Computed values

[r2SCAN+D3(BJ)-ATM] monoclinic Ti5C2N3 in No. 12, P-on-C substitution (P_C), 1 in 6: mean density of states in a window of roughly ±0.4 eV centred on EF = 0.338 states/eV per atom
[GGA-PBEsol] TiGeSi, (001) surface slab, about 9 Å thick (on the ordered crystal's own axes): mean density of states in a window of roughly ±0.2 eV centred on EF = 0.805 states/eV per atom
[LDA] hexagonal AgAl in No. 187, (11-20) surface plane, 5.9 Å film (remark: doubtful: it includes the strain energy of another functional's geometry): surface energy = 1.0 J m⁻²
[MACE-MPA-0 (machine-learned potential)] orthorhombic Al4PAs2Sb in No. 25, Si-on-P substitution (Si_P), 1 in 4: substitution energy = 1.8 eV
[HSE06] 8H-SiC, P-on-C substitution (P_C) (site 2 of 4), 3.12% P: theoretical widest DOS gap near the Fermi level EF = 1.699 eV, theoretical highest occupied to lowest unoccupied eigenvalue gap = 0.000 eV [experiment: undoped SiC (8H, P63mc): band gap 2.86 eV (indirect, exciton gap)]
[HSE06@PBE] low cristobalite (SiO2), (100) surface plane, 7.6 Å film: electron affinity = 1.8 eV [experiment: SiO2 (amorphous): electron affinity 0.9 eV (300 K, approximate)]
[GGA-PBEsol] orthorhombic ordered Ge0.5Sn0.5O2 in No. 65, (010) surface plane, 13.1 Å film: theoretical smallest direct gap = 1.016 eV
[r²SCAN] hexagonal ScTlS2 in No. 194, N-on-S substitution (N_S), 1 in 16: a = 3.772 Å, lattice constant c = 14.75 Å, doped-site bond distance d_avg, averaged over the 3 nearest neighbours = 2.086 Å, volumetric strain based on volume per atom = -2.310 %
[LDA] Ti3O5, (001) film, about 10 Å thick: net magnetic moment μ = 0.0 Bohr magnetons per atom
[GGA-PBEsol] rhombohedral Zr3CN in No. 148, Hf-on-Zr substitution (Hf_Zr), 1 in 18: a = 5.648 Å, lattice constant c = 15.78 Å, doped-site bond distance d_avg, averaged over the 4 nearest neighbours = 2.265 Å, volumetric strain based on volume per atom = -0.219 %
[LDA] LaNdB8C4 in I4/mmm (remark: not the ground state): formation enthalpy = 0.0 eV atom⁻¹
[PET-OMAD-S (machine-learned potential)] rhombohedral HfZrRu2Sb2 in No. 160: bulk elastic modulus = 137 GPa
[GGA-PBEsol] orthorhombic HfO2 in No. 29, (100) surface plane, 7.8 Å film: ionization potential (IP) = 7.3 eV
[r²SCAN] monoclinic ordered Ge0.125Si0.875 in No. 6: a = 6.363 Å, lattice parameter b = 3.849 Å, lattice constant c = 6.661 Å, angle β between the conventional lattice vectors a and c = 90.00 degrees
[GGA-PBEsol] monoclinic ZnCdSSe in No. 6 (remark: doubtful: it includes the strain energy of another functional's geometry): Zn2SSe–Cd2SSe mixing energy (R3m endmembers as reference) = 13.72 meV/atom
[GGA-PBE] Ni3PtO8 in P-3m1 (remark: doubtful: it includes the strain energy of another functional's geometry): formation enthalpy = -0.6 eV atom⁻¹
[RPBE] orthorhombic TiGeO4 in No. 65: theoretical smallest direct gap = 1.251 eV
[r2SCAN+D3(BJ)] trigonal WSiC2 in No. 156, neutral W vacancy (V_W) (site 2 of 3), 48-atom cell, from the pure elements: formation enthalpy = 2.4 eV
[GGA-PBE] Sn in Fm-3m, (111) surface, 10.9 Å film: surface energy = 0.3 J m⁻² [experiment: Sn (I41/amd): mean surface energy 0.68 J/m² (polycrystal)]
[rSCAN] orthorhombic TiW2HfSi4 in No. 25, neutral Ti-on-W antisite (Ti_W) (site 1 of 2), 32-atom cell: mean density of states in a window of roughly ±0.4 eV centred on EF = 0.472 states/eV per atom
[PET-OMAD-S+D3(BJ) (machine-learned potential)] rhombohedral SbBr3 in No. 148, 2D form, 1 layer (remark: doubtful): energy of cleavage = 0.3 J m⁻²
[revPBE+D3(BJ)] trigonal La2O3 in No. 164, neutral La interstitial (La_i), under -1% of biaxial strain in the (0001) plane, 30-atom cell (remark: doubtful: the moment doesn't fit the electron count, so bands are partly filled on this k-mesh): net μ_spin per cell = 0.620 Bohr magnetons, largest on-site spin moment = 0.053 Bohr magnetons
[vdW-DF-cx] monoclinic ordered W0.5Mo0.5S2 in No. 12, 2D form, 1 layer: energy of cleavage = 0.5 J m⁻²
[GGA-PBEsol] monoclinic BaTiO3 in No. 6, neutral Ti vacancy (V_Ti), 30-atom cell, from the pure elements: formation enthalpy = 14.7 eV